Simulation summary

Compound, Theory, Remark, k_AF (T = 100 K) [W/(m K)], k_AF (T = 150 K) [W/(m K)], k_AF (T = 200 K) [W/(m K)], k_AF (T = 250 K) [W/(m K)], k_AF (T = 400 K) [W/(m K)], k_AF (T = 500 K) [W/(m K)]
amorphous Ag7Sb25Se68 (at.%), r2SCAN+rVV10, a learned potential made the glass; this method failed its lab check; its conductivities tend to be low, 0.157, 0.165, 0.168, 0.170, 0.171, 0.172
amorphous C52H12Si36 (2.365 g/cc), r2SCAN+rVV10, a learned potential made the glass; this method failed its lab check; its conductivities tend to be low, 0.428, 0.670, 0.843, 0.962, 1.15, 1.20